Simulation summary

Within rev-vdW-DF2, HCl* → Cl* + H* on Si-terminated Mo$_3$Si(110) (remark: not checked against measurements) is found to have a reaction energy (each species adsorbed separately) of -0.87 eV.
Within ωB97M-V//r2SCAN+rVV10, the reaction MoO2Cl2 → MoO2Cl* + Cl* on amorphous InGaZnO$_4$ with 6.9 OH per 100 Å² of surface (1.16 nm² supercell) (remark: not checked against measurements; one patch of a glass that a learned potential made; the slab has a lower form) is found to have a reaction energy (from the separated reactants to the adsorbed products) of -2.27 eV.
Within HSE06-D3//r2SCAN+rVV10, WCl$_6$/a-Al$_2$O$_3$ with 7.2 surface OH groups per nm² (0.90 intact molecules per nm²) (remark: not checked against measurements; one small patch, and a learned potential made the glass; the surface is metastable, as it has a lower form; a bond of the surface opens) is found to have an adsorption energy (negative if bound) of -1.02 eV.
Sn single atom on defective free-standing 1H-MoS$_2$ monolayer with a seven-atom vacancy (1 Mo + its 6 S neighbours) was studied in HSE06+rVV10 on r2SCAN+rVV10 geometries (remark: the same calculation in r2SCAN+rVV10 missed its lab check; the empty opening is metastable), where its binding energy (at its deepest site, against the free atom, positive if bound) equals 7.75 eV and its energy relative to an adatom on the pristine sheet (at its deepest site) equals -6.60 eV.
Within B2GP-PLYP-D3(BJ)//ωB97X-D3(BJ), the gas-phase ion-pair formation e⁻ + Ta(NtBu)Br3 → Ta(NtBu)Br2⁺ + Br⁻ + e⁻ (remark: not checked against measurements) is found to have a thermochemical threshold energy at 0 K of 8.57 eV.
Within r2SCAN ΔSCF, the N–Si complex ($\mathrm{N_{O}}$–$\mathrm{Si_{Zr}}$) in monoclinic ZrO$_2$ (space group P2$_1$/c, #14) (charge +3, on the O site with 3 Zr at 2.05 to 2.16 Å, atom: Si with 4 O at 1.71 to 1.80 Å and 1 N at 1.82 Å, part of the defect) (remark: such values missed their lab check; the frozen core may make Si's shifts 10 to 20% too large) is found to have a core-level Si 2p binding-energy shift (relative to Si on Zr's site at charge 0) of 0.60 eV, an initial-state part of the Si 2p shift (relative to Si on Zr's site at charge 0) of 0.81 eV and a final-state (screening) part of the Si 2p shift (relative to Si on Zr's site at charge 0) of -0.21 eV.
the gas-phase addition Mo((CH3)3CN)2(N(CH3)2)2 + H2 → MoH((CH3)3CNH)((CH3)3CN)(N(CH3)2)2 was studied in ωB97X-D3(BJ), where its activation entropy at 298 K and 1 bar (from separated reactants, singlet path) equals -143.6 J/(mol K) and its zero-point contribution to the activation enthalpy (from separated reactants, singlet path) equals 12.9 kJ/mol.
The reaction Si-CH3 + HF → Si-F + CH4 of one molecule with one Si-CH3 bond in porous organosilicate glass (SiCOH) with a CH3:Si ratio of 2:3 (Si$_{27}$C$_{18}$O$_{45}$H$_{54}$ model) (for one representative 1.83 Å Si–C bond, attacked Si coordinated by 3 O and 1 C, leaving C by 3 H and 1 Si, at 110°, 110° and 112° to the breaking bond) was studied in rev-vdW-DF2 on r2SCAN+rVV10 geometries (remark: not checked against measurements; the glass is a bond-switching model), where its energy of the molecule beside the bond before it reacts (relative to the free gas and the empty glass) equals -0.41 eV.
the gas-phase reaction BMe2(NMe2) → BMe2 + NMe2 was studied in r2SCAN-D4//PBE0-D3(BJ) (remark: not checked against measurements), where its bond dissociation enthalpy at 298 K equals 476.7 kJ/mol.
the gas-phase ion-pair formation e⁻ + BMe(NH2) → B(NH2)⁺ + CH3⁻ + e⁻ was studied in CCSD(T)//ωB97X-D3(BJ) (remark: not checked against measurements), where its thermochemical threshold energy at 0 K equals 11.84 eV.
Within B3LYP-D4/C-PCM, the second transition state in the aqueous cleavage of the Si-O bond of SiF2-O in the ring SiF2O(SiH2O)4 (a cluster model of SiO2) by water (3 further explicit waters, in pure water, associative path; at this point: H transfer) is found to have a Si-O distance (bond to the leaving group) of 1.658 Å and a magnitude of the imaginary frequency of 330 cm-1.
An N atom (bonded to H and 2 C, and to Mo of the surface) of intact adsorbed imidazole on clean Mo(110) (surface concentration Γ = 0.89 nm⁻²) was studied in RPBE ΔSCF on r2SCAN+rVV10 geometries (remark: not checked against measurements), where its core-level N 1s binding-energy shift (relative to N bonded to H and 2 C in gaseous imidazole, after adding the adsorbate-free surface's work function) equals -2.42 eV.
C-site Ni in 4H-SiC (4H, C k site, neutral defect, directionally averaged) was studied in PBEsol (partly with r2SCAN force constants) + T-matrix and Boltzmann transport (remark: the same calculation in r2SCAN missed its lab check; rough, as it's largely extrapolated to long waves; from a small supercell, whose images affect the defect strongly), where its lattice thermal conductivity at 300 K (1e21 defects/cm³) equals 35.4 W/(m K).
the Si-terminated CoSi$_2$(111) slab with Zr substituted at one Si site 6.1 Å below the surface was studied in RPBE on rescaled rev-vdW-DF2 geometries (remark: the same calculation in rev-vdW-DF2 missed its lab check on pure metals; the thin clean slab is slightly more stable with its upper planes slid), where its substitution energy (Zr taken from solid Zr, Si returned to solid Si) equals 0.50 eV.
An aluminum–nitrogen divacancy ($\mathrm{v_{Al}}$–$\mathrm{v_{N}}$) in AlN (aluminum nitride) (charge 0, atom: Al with 3 N at 1.80 to 1.82 Å, 2.3 Å from the defect) was studied in PBEsol ΔSCF on r2SCAN geometries (remark: such values missed their lab check, which had only other elements; less sure, as charge may have moved towards the hole), where its core-level Al 2p binding-energy shift (relative to the perfect crystal) equals 0.95 eV.
Within PBEsol, Ru segregated at the Σ5 (310)[001] symmetric tilt grain boundary in fcc Rh (one solute per 0.91 nm² of boundary area) (remark: only its sign in r2SCAN was checked against measurements) is found to have a Rice-Wang change in the work of separation per solute atom (negative if embrittling) (solute at its most stable site on either fracture surface) of 0.00 eV.
an O dangling bond (backed by two Hf) near the interface of amorphous HfO2 on monolayer WSe2 (1.5 Å into the amorphous HfO2 from interface 1) was studied in HSE06+D3(BJ) (remark: one site in one model), where its net spin moment (charge state -1) equals 0.00 μB, its length of the O atom's shortest bond, to Hf (charge state -1) equals 1.929 Å and its intrinsic atomic orbital (IAO) charge of the O atom (charge state -1) equals -0.73 e.
Within scalar-relativistic r2SCAN, a free pair of neutral phosphorus and argon atoms (spin-polarized (unrestricted), lowest state found) is found to have a net number of unpaired spins (2.8 Å apart) of 3, a net number of unpaired spins (3 Å apart) of 3, a net number of unpaired spins (3.25 Å apart) of 3 and a net number of unpaired spins (3.5 Å apart) of 3.
Within r2SCAN+rVV10, one Xe atom in OSG (SiCOH) with one methyl group per three Si atoms (modeled as Si$_{30}$C$_{10}$O$_{55}$H$_{30}$) (static structure, most stable location in one simulation box, center-to-nearest-atom distance in undisturbed glass: 2.61 Å, shortest contact: Xe···H 2.98 Å) (remark: the glass is a bond-switching model) is found to have a harmonic wavenumber of the guest with the glass held still (highest mode) of 50 cm-1, a harmonic wavenumber of the guest with the glass held still (2nd highest mode) of 40 cm-1 and a harmonic wavenumber of the guest with the glass held still (3rd highest mode) of 30 cm-1.
Within r2SCAN+rVV10, a vacuum-separated HfO$_2$ (011) slab containing 8 cation planes and constructed from the non-centrosymmetric orthorhombic structure (space group Pca2_1) (P ∥ c, F⁻(ads) on the P+ face and H⁺(ads) on the P− face, 1 of each per 37 Å² cell) (remark: not checked against measurements) is found to have a surface stress along the cell's 5.22 Å edge (positive if tensile) of -0.25 N/m, a surface stress perpendicular to the cell's 5.22 Å edge (positive if tensile) of 4.04 N/m and a magnitude of the shear surface stress along the cell's 5.22 Å edge of 0.10 N/m.
Within transition-state theory on rev-vdW-DF2//r2SCAN+rVV10, MoOCl4 adsorbed on a full inhibitor layer of ethanol (bound by EtOH → C2H5O* + ½ H2; 6.7 per nm²), less one molecule per cell, on clean W(110) (1.48 nm² periodic slab, gas held at 10 Pa) (remark: not checked against measurements; the inhibitors move aside, over an unknown barrier; the reference layer relaxed to a lower form; with estimated vibrations) is found to have a log10 of the equilibrium fractional coverage by the intact molecule, ignoring reactions (400 °C) of 0.0.
Within r2SCAN+rVV10//rev-vdW-DF2, CH$_3$OH on Si-terminated TaSi$_2$(10$\bar{1}$2) (remark: the same calculation in rev-vdW-DF2 missed its lab check) is found to have an adsorption energy (negative if bound) of -0.68 eV and a formation energy (against CH4(g), H2O(g) and H2(g)) of 0.60 eV.
Within HSE06 (partly with r2SCAN force constants) + T-matrix and Boltzmann transport, a substitutional Mn dopant in diamond (C) (defect density 1e20 cm-3, +1 charge state, 2 unpaired spins, electron-phonon scattering not included) (remark: the same calculation in r2SCAN missed its lab check on dopants that give free carriers; leaves out scattering by the defect's spin or reorientation; from a small supercell, whose images affect the defect strongly) is found to have a reduction of the lattice thermal conductivity at 300 K of 76 % and an added thermal resistivity at 300 K of 1.2 m K/kW.
P42/nmc tetragonal ZrO$_2$, Ba on 6.25% of cation sites, compensating O vacancies on 3.12% of O sites (epitaxially strained to the (001) plane of the polar phase at -2% biaxial strain, in its own lowest-energy orientation, single Zr$_{30}$Ba$_2$O$_{62}$ SQS) was studied in PBEsol (remark: not checked against measurements; the tetragonal cell is distorted, and is tetragonal only on average), where its shortest edge of the pseudocubic cell equals 4.948 Å, its middle edge of the pseudocubic cell equals 5.193 Å and its longest edge of the pseudocubic cell equals 5.259 Å.
Within LDA on r2SCAN geometries, glide by [010] on the (001) slip plane of Ga$_2$O$_3$ (gallium oxide) (space group C2/m, #12) (0.72 Å separation of the atomic planes across the slip cut, lattice constants a > c > b) (remark: not checked against measurements) is found to have a unstable stacking fault energy (relaxed only along the normal) of 683 mJ/m².
TlMo$_3$Te$_3$ (thallium molybdenum telluride) (space group P6$_3$/m, #176) (crystal structure from r2SCAN) was studied in HSE06 + Boltzmann transport with a constant mean free path (remark: the same calculation in r2SCAN missed its lab check; without dispersion, so weakly bound layers or chains may lie too far apart; its Fermi surface is small, so slight doping could change this greatly; this method found a gap on its coarse mesh, which may be false; a component's sign depends on the scattering that is assumed; so anisotropic that a polycrystal's value can lie far from the mean; numerically unsure, as it hardly conducts in one direction), where its ordinary weak-field Hall coefficient at 295 K (negative if electron-like) (field along a) equals 2.78 ×10⁻¹⁰ m³/C, its ordinary weak-field Hall coefficient at 295 K (negative if electron-like) (field along c) equals -1770 ×10⁻¹⁰ m³/C and its ordinary weak-field Hall coefficient at 295 K (negative if electron-like) (averaged over directions) equals -588 ×10⁻¹⁰ m³/C.
Within r2SCAN+rVV10//rev-vdW-DF2, the reaction Ti(CH3C(CH3)O)* → Ti* + CH3C(CH3)O* on Si-terminated C49-TiSi2(021) (axes a < c < b) (remark: this method puts whole depositions too far uphill; the surface itself rearranges) is found to have a reaction energy (each species adsorbed separately) of 0.75 eV.
The etch step (*O)3TiF + HF(g) + H2O(g) → (*O)2TiF2···*OH + H2O(g) (HF adding across the Ti-O back bond, with H2O as the proton's relay; Ti in place of the reacting Si atom) on α-cristobalite SiO$_2$(101) at a single-silanol coverage of 4.9 groups/nm² (1.63 nm² surface cell) was studied in rev-vdW-DF2//r2SCAN+rVV10 (remark: r2SCAN+rVV10 missed its lab check on barriers; a better way to the gas may need less; a lower adsorbed state, with the proton already passed, may exist), where its overall barrier (largest rise from any state to a later one, desorption included) equals 0.89 eV.
the gas-phase electron–IrBr$_3$ collision process yielding the IrBr$_2$⁺ fragment ion, a neutral Br atom and 2 free electrons was studied in PBE0-D3(BJ)//ωB97X-D3(BJ) (remark: not checked against measurements; a ground state's spin is unsure), where its thermochemical threshold energy at 0 K equals 11.60 eV.
Within ωB97X-D3(BJ), gaseous Ga(dmae) (name: (2-dimethylaminoethoxo)gallium) is found to have a Ga-O distance of 1.862 Å, a Ga-N distance of 2.373 Å and a N-Ga-O angle of 79 degrees.
Within transition-state theory on optB88-vdW//r2SCAN+rVV10, bis(cyclopentadienyl)ruthenium adsorbed on Cu2O(100) with 5.6 bridging OH per nm² (a model of copper's native oxide) (1.43 nm² cell) (remark: not checked against measurements) is found to have a Arrhenius activation energy of molecular desorption (250 °C) of 0.76 eV, a log10 of the rate constant of molecular desorption in s⁻¹ (150 °C) of 7.3, a log10 of the rate constant of molecular desorption in s⁻¹ (250 °C) of 9.0, a log10 of the rate constant of molecular desorption in s⁻¹ (350 °C) of 10.2 and a log10 of the rate constant of molecular desorption in s⁻¹ (450 °C) of 11.0.
Within rev-vdW-DF2, the band of the rock of CH2 bonded to C and N (mixed with the rock of CH3 bonded to C; 3 modes per cell) at the reacting site after the step Si-H* + Hf(NEtMe)4 → Si-Hf(NEtMe)3* + HNEtMe on Si(100)-(2×1), with one H on each dimer atom (1.2 nm² cell) (remark: the product may have lower forms) is found to have a harmonic wavenumber (intensity-weighted mean) of 772 cm-1.